At the HSE06 on r2SCAN geometries level, a Zn atom (bonded to 4 O; 3.39 Å from the defect) at an O vacancy holding one H (charge +1; as H on metal; the missing O was bonded to 1 In, 1 Ga and 2 Zn; nearest metals Zn at 2.0 Å, Zn at 2.0 Å, In at 2.2 Å, Ga at 2.5 Å and Zn at 3.4 Å) in amorphous In-Ga-Zn oxide (In:Ga:Zn = 1:1:2) (remark: such values missed their lab check; a learned potential made the glass) shows a quadrupole coupling C_Q of ⁶⁷Zn of -25.5 MHz.

At the HSE06 level, a Zn substitutional on Si in beta-Si3N4 (charge 0, spin 1, about Cs symmetry, nucleus: Si with 4 N at 1.66 to 1.76 Å, 3.52 Å from the atom with the most spin, mean of 2 alike) shows a net spin on the atom (in its Voronoi cell) of 0.001 electrons, a net s spin on the atom (in its PAW sphere) of -0.001 electrons, a net p spin on the atom (in its PAW sphere) of -0.001 electrons and a net d spin on the atom (in its PAW sphere) of 0.002 electrons.

According to r2SCAN + T-matrix and Boltzmann transport, Ru on Ga's site in zinc-blende GaAs in F-43m (charge +1, no free-carrier scattering, 1e20 defects/cm³) (remark: this method missed its lab check on dopants that give free carriers; the defect's scattering is probably a little low) has a lattice thermal conductivity at 200 K of 54.3 W/(m K), a lattice thermal conductivity at 400 K of 26.7 W/(m K) and a lattice thermal conductivity at 600 K of 17.3 W/(m K).

At the transition-state theory on r2SCAN+rVV10 level, bis(ethylcyclopentadienyl)ruthenium adsorbed on a full inhibitor layer of trimethoxy(propyl)silane (bound by Si(nPr)(OMe)3 → SiC6H15O3* + ½ H2; 1.9 per nm²), less one molecule per cell, on clean Ru(0001) surface (1.57 nm² cell) (remark: not checked against measurements; with estimated vibrations) shows a Arrhenius activation energy of molecular desorption (250 °C) of 1.47 eV, a log10 of the prefactor of molecular desorption in s⁻¹ (250 °C) of 18.5, a log10 of the rate constant of molecular desorption in s⁻¹ (150 °C) of 0.9, a log10 of the rate constant of molecular desorption in s⁻¹ (250 °C) of 4.3 and a log10 of the rate constant of molecular desorption in s⁻¹ (350 °C) of 6.6.

At the PBEsol ΔSCF on r2SCAN+rVV10 geometries level, a surface Cu atom (bonded to 9 Cu, and to S of the adsorbate; level with the adsorbate-free surface's top heavy atom) beside intact adsorbed SO2 on bare Cu(111) (coverage 1.14 per nm²) shows a core-level Cu 2p3/2 binding energy (from the Fermi level, calibrated to one measured line) of 933.00 eV and a core-level Cu 2p3/2 binding-energy shift (relative to the substrate's own line) of 0.19 eV.

According to HSE06 ΔSCF on r2SCAN+rVV10 geometries, a Mg atom (in HMgO; bonded to O, and to 3 O of the surface) of the adsorbed product of the step O-Mg(C5H5)* + H2O → O-Mg(OH)* + CpH (earlier: MgCp2 binds at O-H and loses Cp as CpH) on am-InGaZnO4 with a surface OH concentration of 6.9 per nm² (coverage 0.86 per nm²) (remark: its lab check passed, but had no case like this; one small patch, and a learned potential made the glass; the surface is metastable, as it has a lower form; its calibration, in a metal, may not carry over; the product may have lower forms) has a core-level Mg 2p3/2 binding energy (from the vacuum level of the adsorbate-free surface, calibrated to one measured line) of 55.87 eV.

According to r2SCAN+rVV10, the ligand transfer O* + Hacac → O-H* + acac*, which hands acac to a top Si atom (originally bonded to 4 O) on amorphous SiO2 bearing 1.4 free OH groups per nm² (1.45 nm² cell) (remark: one patch of a glass that a learned potential made; the site is in a strained three-membered ring; the surface is metastable, as it has a lower form) has a Bader charge of the reacting Si atom at the transition state of 3.33 e and a Bader charge of the reacting H atom at the transition state of 0.67 e.

At the PBEsol level, antipolar o-HfO2 (Pbca) with Ti substituted at 3.12% of the cation sites (stress-free, one quasi-random Hf31TiO64 cell) (remark: not checked against measurements) shows a shortest edge of the pseudocubic cell of 4.981 Å, a middle edge of the pseudocubic cell of 5.038 Å and a longest edge of the pseudocubic cell of 5.210 Å.

According to transition-state theory on optB88-vdW//r2SCAN+rVV10, the reaction WCl5 → WCl4* + Cl* on clean Co(0001) surface (0.84 nm² cell, gas at 10 Pa) (remark: r2SCAN+rVV10 missed its lab check on sticking probabilities; its electronic state is in doubt; the product can fall back, so it assumes a further step that takes 1 s) has a log10 of the net rate per site in s⁻¹, ignoring competing reactions (150 °C) of 4.1, a log10 of the net rate per site in s⁻¹, ignoring competing reactions (250 °C) of 4.0, a log10 of the net rate per site in s⁻¹, ignoring competing reactions (350 °C) of 3.6 and a log10 of the net rate per site in s⁻¹, ignoring competing reactions (450 °C) of 3.2.

According to rev-vdW-DF2, the elementary step CCHCH2CHCCHCH2CO* + O* → CCHCH2CHCCCH2CO* + OH* on Ir(111) (remark: the barrier may be too low, as DFT didn't follow the whole path) has a C-H distance in the transition state (breaking bond) of 1.44 Å, a H-O distance in the transition state (forming bond) of 1.14 Å, a magnitude of the transition state's imaginary frequency (rigid slab) of 870 cm-1, a net Bader charge on the adsorbate in the transition state of -1.23 e and a zero-point correction to the forward barrier of -0.16 eV.

At the r²SCAN level, an O atom (neighbours Ga at 1.90 Å (which has 5 O), Ga at 1.91 Å (5 O), Ga at 1.92 Å (4 O), Ga at 2.35 Å (6 O); 2.89 Å from the defect) at an O vacancy (charge +1; the missing O was bonded to 3 Ga; nearest metals Ga at 1.7 Å, Ga at 1.9 Å, Ga at 2.0 Å, Ga at 3.1 Å and Ga at 3.4 Å) in amorphous Ga2O3 (remark: not checked against measurements; a learned potential made the glass; this form is never the stable one in HSE06) shows an isotropic ¹⁷O hyperfine coupling of -43.0 MHz, a principal ¹⁷O hyperfine value (smallest in size) of -33.1 MHz, a principal ¹⁷O hyperfine value (middle in size) of -33.1 MHz and a principal ¹⁷O hyperfine value (largest in size) of -62.8 MHz.

According to RPBE on r2SCAN geometries, Sn diffusing by the vacancy mechanism in AlRu in Pm-3m (on Al's site, paired with a vacancy of Al) (remark: the same calculation in r2SCAN missed its lab check; a structure wasn't relaxed in its final electronic state; the vacancy wasn't relaxed in its final electronic state) has an activation energy of diffusion at a fixed vacancy concentration of 2.73 eV.

At the r2SCAN+rVV10 level, a C atom (bonded to H and 2 N) of intact adsorbed imidazole on Cl–Si(100)(2×1) with one Si–Cl bond per dimer atom (coverage 0.85 per nm²) (remark: a bond of the surface opens) shows a bond length C-H of 1.08 Å, a bond length C-N of 1.33 Å and a height above the adsorbate-free surface's top heavy atom of 0.1 Å.

According to transition-state theory with Eckart tunneling on PBE0-D3(BJ)//ωB97X-D3(BJ), the gas-phase protolysis RhCp(CO)2 + CH3OH → Rh(CH3O)(CO)2 + CpH (remark: the same calculation in ωB97M-V missed its lab check on rates) has a log10 of the rate constant in cm³ molecule⁻¹ s⁻¹ (100 °C, high-pressure limit) of -32.8, a log10 of the rate constant in cm³ molecule⁻¹ s⁻¹ (200 °C, high-pressure limit) of -27.6, a log10 of the rate constant in cm³ molecule⁻¹ s⁻¹ (300 °C, high-pressure limit) of -24.3 and a log10 of the rate constant in cm³ molecule⁻¹ s⁻¹ (400 °C, high-pressure limit) of -22.4.

According to ωB97M-V/SMD//B3LYP-D4, the aqueous cleavage of the Si-H bond of Si(SiH3)(CH3)(OH)-H (a cluster model of silicon with carbon) by F⁻ (3 further explicit waters, etchant at 1 mol/L, an alternative to the lowest path found, associative path) (remark: this method missed its lab check) has a Gibbs energy barrier at 25 °C (largest rise from the reactants or any minimum reached first) of 87.2 kJ/mol.

At the HSE06 on r2SCAN geometries level, an O atom (bonded to 1 In and 3 Zn; 2.84 Å from the defect) at an O vacancy holding one H (charge +1; as H on metal; the missing O was bonded to 1 In, 1 Ga and 2 Zn; nearest metals Ga at 1.7 Å, In at 2.2 Å, Zn at 2.9 Å, Zn at 3.0 Å and Zn at 3.0 Å) in amorphous mixed oxide of indium, gallium and zinc in the atomic proportions 3:1:2 (remark: such values missed their lab check; a learned potential made the glass; includes a lasting rearrangement of the glass) shows a quadrupole coupling C_Q of ¹⁷O of -3.43 MHz.

According to RPBE on r2SCAN geometries, a primary Al recoil in AlN in P63mc (wurtzite structure, bonded to 4 N, 192-atom cell at 0 K, kicked about 3° off the line of one of its bonds, away from that neighbour, 67° from pointing at a bonded neighbour, 72° from the c axis, on a line that passes 1.3 Å from the Al atom 4.2 Å ahead, one trajectory after a recoil of 29.7 eV) (remark: not checked against measurements) has a potential energy over the perfect crystal's (at the trajectory's highest frame) of 22.26 eV.

At the rev-vdW-DF2 level, Al(Me-amd)I2 adsorbed on Al/Ir-terminated IrAl(110) (Me-amd: N,N'-dimethylacetamidinate) (remark: this method missed its lab check on binding energies; an adsorbate has partly split; some starts fell apart, so it may be short-lived) shows a harmonic free energy of adsorption at 10 Pa (200 °C) of -0.86 eV, a harmonic free energy of adsorption at 10 Pa (300 °C) of -0.51 eV and a harmonic free energy of adsorption at 10 Pa (400 °C) of -0.16 eV.

According to rev-vdW-DF2, atomic P on the Ni-terminated δ-Ni2Si(100) surface (axes b < a < c, 1.9 P atoms/nm², most stable site) (remark: this method missed its lab check on pure metals; the clean slab may be magnetic) has an adsorption energy (P taken from gaseous PH3 minus 3/2 H2, negative if exothermic) of -1.43 eV.

According to DD-r2SCAN, a Si-site vacancy complexed with a B substitutional on Ge in zinc-blende SiGe in F-43m (an ordered alloy, net spin 0 μB at charge +1 and 1 μB at charge 0) has a transition level above valence band (+1/0) of 0.09 eV and a transition level below conduction band (+1/0) of 1.00 eV.

At the HSE06 + one-dimensional multiphonon theory level, Te on O's site in monoclinic ZrO2 in P21/c (on the O site with 3 Zr neighbours at a mean 2.09 Å, net spin 1 μB at charge +1 and 0 μB at charge 0) (remark: it has rearranged away from the named sites; one charge is never the lowest (negative U); other routes probably dominate; such values missed their lab check badly, and real capture can be far faster) shows a direct multiphonon capture cross-section at 300 K (electron capture at charge +1) of 1.4e-19 cm², a direct multiphonon capture cross-section at 150 K (electron capture at charge +1) of 1.4e-20 cm², a direct multiphonon capture cross-section at 450 K (electron capture at charge +1) of 1.1e-18 cm², a direct multiphonon capture coefficient at 300 K (electron capture at charge +1) of 9.2e-13 cm³/s and an activation energy of the capture cross-section near 300 K (electron capture at charge +1) of 0.12 eV.

At the rev-vdW-DF2 level, HCHO* → CH2* + O* on the Si-terminated tetragonal WSi2(112) surface (remark: the surface itself rearranges) shows a C-O distance in the transition state (breaking bond) of 1.98 Å, a magnitude of the transition state's imaginary frequency (rigid slab) of 433 cm-1, a net Bader charge on the adsorbate in the transition state of -1.91 e and a zero-point correction to the forward barrier of -0.09 eV.

According to rev-vdW-DF2, loss of one F atom from adsorbed TaF3 to the surface, forming TaF2* and F*, on Al-terminated Al3Ta(110) (remark: this method missed its lab check) has an activation barrier from the adsorbed reactant of 0.36 eV and an energy of the transition state relative to the gas-phase reactant of -2.99 eV.

At the r²SCAN level, a Ga atom (bonded to 4 O; 3.75 Å from the defect) at an O vacancy holding one H (charge +1; as H on metal; the missing O was bonded to 2 In, 1 Ga and 1 Zn; nearest metals Ga at 1.7 Å, In at 2.1 Å, In at 2.6 Å, Zn at 2.6 Å and Ga at 3.7 Å) in amorphous In-Ga-Zn oxide (In:Ga:Zn = 1:3:2) (remark: not checked against measurements; a learned potential made the glass; without the cell's charged background, about 0.2 eV higher per unit of positive charge; with the core hole its sign may differ) shows an initial-state Ga 1s binding-energy shift (relative to its element's mean in the defect-free film) of 0.26 eV and an initial-state Ga 1s binding-energy shift (relative to the same atom without the defect) of 0.09 eV.